DFT results

crystal & symmetry & system & theory & remark & ordinary Hall coefficient R0 at 295 K in a weak field parallel to a (negative for electron-like carriers) [×10⁻¹⁰ m³/C] & initial slope dρ_H/dB of the ordinary Hall resistivity at 295 K for B ∥ c (negative if electron-like) [×10⁻¹⁰ m³/C] & ordinary RH at 295 K (low-field limit, directional average, negative if electron-like) [×10⁻¹⁰ m³/C] \\
\hline
Pd₃As & I-4 & r2SCAN-optimized geometry & PBEsol + Boltzmann transport with a constant mean free path & the same calculation in r2SCAN missed its lab check; the mean Hall coefficient's sign depends on the scattering that is assumed; so anisotropic that a polycrystal's value can lie far from the mean & -0.262 & -3.90 & -1.48 \\